{"compound": "Sc3TiB8", "space_group": "P6/mmm, #191", "method": "r2SCAN", "volume [Å³/atom]": 10}
{"compound": "VTcTe", "space_group": "F-43m, #216", "method": "a fit to the RPA's screening (on r2SCAN's bands)", "inverse range of the screening [Å⁻¹]": 1.45}
{"compound": "Ga3Mo2S7", "space_group": "P-6, #174", "method": "DD-r2SCANH with spin-orbit coupling", "excess of the least direct gap over the band gap by DD-r2SCANH [eV]": 0.28}
{"compound": "Zn2Mo3O8", "space_group": "P6_3mc, #186", "method": "r2SCAN+U", "shear modulus [GPa]": 75, "Young's modulus [GPa]": 199}
{"compound": "Sr21La6O26", "space_group": "Imm2, #44", "method": "r2SCAN", "volume [Å³/atom]": 18}
{"compound": "hexagonal Sb2Te", "space_group": "P-3m1", "method": "vdW-DF-cx", "volume [Å³/atom]": 31}
{"compound": "LiSc2O3", "space_group": "C2/m, #12", "method": "r2SCAN", "shear modulus [GPa]": 100, "Young's modulus [GPa]": 245}
{"compound": "U8VMo2Tc", "space_group": "Pmmm, #47", "method": "r2SCAN+rVV10", "bulk modulus [GPa]": 196}
{"compound": "Ni17O24", "space_group": "P2/m, #10", "system": "temperature: 300", "method": "Boltzmann equation in r2SCAN+U", "remark": "without scattering by spins", "mean lattice thermal conductivity at 300 K by the Boltzmann equation in r2SCAN+U [W/(m K)]": 17.32, "lattice thermal conductivity in r2SCAN+U at 300 K in the worst direction [W/(m K)]": 8.35, "ratio of the lattice thermal conductivity in r2SCAN+U at 300 K in the best direction to that in the worst": 3.8}
{"compound": "Au3BS3", "space_group": "P-3m1", "method": "r2SCAN+rVV10", "formation energy [eV/atom]": -0.1}
{"compound": "AlSnPO6", "space_group": "P312, #149", "method": "r2SCAN", "electronic permittivity by r2SCAN": 3.70}
{"compound": "Mg2GeSiAs4", "space_group": "I-4, #82", "method": "r2SCAN+rVV10", "net magnetic moment [μB/atom]": 0.0}
{"compound": "cubic KTO", "experimental value": "electron mass = 0.8 m_e (perovskite, density-of-states, Seebeck coefficient)", "method": "r2SCAN, without spin-orbit coupling, over all directions", "mean electron effective mass [m_e]": 0.46}
{"compound": "NbNiIr", "space_group": "Pnma, #62", "system": "(013) surface plane, spin-paired calculation", "method": "r2SCAN", "work function [eV]": 4.7}
{"compound": "tantalum oxynitride", "space_group": "Pmn2_1, #31", "experimental value": "TaON (P21/c): band gap = 2.5 eV", "method": "r2SCAN", "theoretical band gap [eV]": 1.4}
{"compound": "TiV2C3", "space_group": "Immm, #71", "system": "(130) surface plane", "method": "r2SCAN", "surface energy [J/m2]": 1.5}
{"compound": "AgZn3", "space_group": "R-3m, #166", "system": "(0001) surface plane", "method": "r2SCAN", "surface energy [J/m2]": 0.8}
{"compound": "CsY4BiTe4", "space_group": "R-3m, #166", "method": "r2SCAN", "volume [Å³/atom]": 34}
{"compound": "C8H8Br", "space_group": "C222, #21", "method": "r2SCAN", "contrast of the reflectance between polarisations at 633 nm [points]": 87}
{"compound": "NaBi3S5", "space_group": "C2/m, #12", "method": "r2SCAN+rVV10", "remark": "without LO-TO splitting", "highest zone-center phonon frequency [cm-1]": 271}
{"compound": "YSbSe", "space_group": "P4/nmm, #129", "method": "r2SCAN", "formation energy [eV/atom]": -1.5}
{"compound": "NaAlSn5", "space_group": "P1, #1", "method": "HSE06", "theoretical least direct gap [eV]": 1.07}
{"compound": "MgZn2As2", "space_group": "I4_1/acd, #142", "system": "temperature: 300", "method": "Boltzmann equation in r2SCAN+rVV10", "mean lattice thermal conductivity at 300 K by the Boltzmann equation in r2SCAN [W/(m K)]": 1.70, "lattice thermal conductivity in its worst direction at 300 K by the Boltzmann equation in r2SCAN [W/(m K)]": 1.52, "ratio of the best direction's lattice thermal conductivity to the worst's at 300 K by the Boltzmann equation in r2SCAN": 1.18, "mean width of the phonons, as a share of their frequency, in r2SCAN with dispersion forces at 300 K [%]": 4.0, "share of the lattice thermal conductivity that is tunnelling between modes in r2SCAN with dispersion forces at 300 K [%]": 26}
{"compound": "Rb3KSr3Bi(CO3)4SF3", "space_group": "Pmm2, #25", "method": "rev-vdW-DF2", "formation energy [eV/atom]": -2.2}
{"compound": "HfIrAs", "space_group": "Pnma, #62", "method": "r2SCAN, with independent particles", "film's extinction coefficient k at 193 nm": 1.93, "film's refractive index n at 193 nm": 2.45, "thickness for an optical density of 3 at 193 nm [nm]": 53}
{"compound": "disilicon tritelluride", "space_group": "C2/c, #15", "method": "phonons at Γ and the response to a field (r2SCAN+rVV10)", "static permittivity, as AMSET was given it": 8.4, "polar phonon's effective energy [meV]": 24}
{"compound": "LiMgAsS4", "space_group": "I-4, #82", "method": "HSE06", "theoretical least direct gap [eV]": 3.45}
{"compound": "Ba2TiTaO6", "space_group": "Fm-3m, #225", "method": "r2SCAN", "shear modulus [GPa]": 105, "Young's modulus [GPa]": 263}
{"compound": "BaLa2Ga2SnO8", "space_group": "P2_1, #4", "method": "a learned potential, on a structure that the potential relaxed and DFT didn't", "volume by a learned potential, on a structure that it relaxed and DFT didn't [Å³ per atom]": 15.18, "formation energy by a learned potential, on a structure that it relaxed and DFT didn't [eV per atom]": -2.847, "energy above rivals by a learned potential, on a structure that it relaxed and DFT didn't [meV per atom]": 61}
{"compound": "LuCuAsO", "space_group": "P4/nmm", "method": "r2SCAN, from the optical spectrum", "plasma energy of the free electrons [eV]": 3.78}
{"compound": "GaAlAsP", "space_group": "P3m1, #156", "system": "temperature: 300", "method": "Boltzmann equation in PET-MAD, on a structure that the potential relaxed and DFT didn't", "share of the lattice thermal conductivity that is tunnelling between modes at 300 K by the Boltzmann equation in a learned potential [%]": 1.01, "share of the heat-carrying phonons' scattering that is by four-phonon collisions at 300 K by the Boltzmann equation in a learned potential [%]": 7.4, "free path beyond which half of the heat is carried at 300 K by the Boltzmann equation in a learned potential [nm]": 117.6, "lattice thermal conductivity along a at 300 K by the Boltzmann equation in a learned potential [W/(m K)]": 36.03, "lattice thermal conductivity along b at 300 K by the Boltzmann equation in a learned potential [W/(m K)]": 36.03, "lattice thermal conductivity along c at 300 K by the Boltzmann equation in a learned potential [W/(m K)]": 16.05}
{"compound": "ordered SiTe0.5S0.5", "space_group": "Cc, #9", "system": "temperature: 900, bands: hse06, carriers: holes, doping: 19", "method": "perturbation theory (r2SCAN)", "electronic permittivity, as AMSET was given it": 8.0}